DFT results

InAl$_4$BAs$_6$ in No. 8 / MN15 / calculated minimum direct band gap: 2.411 eV / median of the optical transition energies: 6.627 eV
Fe$_5$CoNi$_2$ in No. 139, (001)-plane biaxial strain: -2% / MEAM (force field) / elastic strain energy: 6.721 meV per atom / mean biaxial stress (tension positive): -5.027 GPa